Computed values

Formula & Space group & Functional & Remark & E$_{f}$ [eV atom⁻¹] \\
\hline
GeSnS$_{2}$Se$_{2}$ & Pm & rVV10 & - & -0.3 \\
Zn$_{2}$GaFe$_{3}$ & P6/mmm & MACE-MPA-0 (machine-learned potential) & not the ground state & 0.1 \\
Bi$_{2}$Au$_{2}$K$_{3}$Cs & Pm & SevenNet-l3i5 (machine-learned potential) & doubtful: it relaxed to a cell whose proportions differ from the given one's by over 8% & -0.5 \\
Ba2Co2RhAuB4 & C222 & r²SCAN & - & -0.2 \\
W$_{3}$V$_{2}$C$_{2}$N$_{3}$ & P$\bar{6}$m2 & SCAN & - & -0.5 \\
Cd$_{2}$Ca$_{2}$SiGe & Imma & BEEF-vdW & doubtful: it includes the strain energy of another functional's geometry & -0.3 \\
InH$_{3}$ & Immm & RPA@r2SCAN & - & 0.5 \\
HfZrGa2 & Amm2 & PET-OMAD-S (machine-learned potential) & - & -0.6 \\
WAlLuO$_{6}$ & P312 & mBEEF & - & -3.0 \\
Bi$_{2}$CdTe$_{2}$Se$_{2}$ & C2 & LDA & - & -0.1 \\
Sc$_{2}$CS & R$\bar{3}$m & SevenNet-l3i5 (machine-learned potential) & - & -1.3 \\
MgCa$_{2}$H$_{6}$ & P$\bar{3}$m1 & GGA-PBEsol & - & -0.5 \\
NbTl$_{2}$CsTe$_{4}$ & I$\bar{4}$2m & GGA-PBEsol & - & -0.4 \\
triclinic Ag1 Cu1 Ge1 S1 Se3 Sr1 & No. 1 & LDA & doubtful: it includes the strain energy of another functional's geometry & -0.7 \\
AlGaCdSeS$_{2}$Te & P1 & GGA-PBEsol & - & -0.7 \\
MgCd2S3 & P3m1 & PET-OMAD-S (machine-learned potential) & - & -0.9 \\
Bi$_{3}$Mg$_{4}$K & R$\bar{3}$m & GGA-PBEsol & - & -0.3 \\
CrRbSe$_{2}$ & R3m & HSE06 & - & -0.9 \\
Au$_{3}$MgB & Pm$\bar{3}$m & LAK & - & 0.1 \\
PN$_{2}$F$_{5}$ & P1 & vdW-DF2 & - & -1.8 \\
YScNi2Al4 & Amm2 & MS2 & doubtful: it includes the strain energy of another functional's geometry & -0.6 \\
SrGaAlS4 & P4/nbm & PBEsol+D3 & - & -1.5 \\
AlZnAsS & R3m & SCAN & doubtful: it includes the strain energy of another functional's geometry & -0.8 \\
Ta$_{2}$SiP & P4mm & RPA@r2SCAN & - & -0.5 \\
Bi$_{3}$SbS$_{4}$Te$_{2}$ & Cm & GAM & doubtful: it includes the strain energy of another functional's geometry & -0.2 \\
PtPdSc$_{2}$Ca & Cmcm & PET-MAD-S 1.6 (machine-learned potential) & - & -0.9 \\
RuPt2Zn & P4/mmm & LDA & - & -0.1 \\
Ni$_{2}$MgSi$_{2}$ & I4/mmm & GGA-PBEsol & - & -0.5 \\
Cu3In & I4/mmm & GGA-PBEsol & - & 0.0 \\
Ga$_{5}$Co$_{2}$La & Immm & GGA-PBEsol & - & -0.5 \\
Fe2Ga3 & P-3m1 & MS-PBEl & doubtful: it includes the strain energy of another functional's geometry & -0.2 \\
BaSrCu2Sb2 & Imm2 & GGA-PBEsol & - & -0.7 \\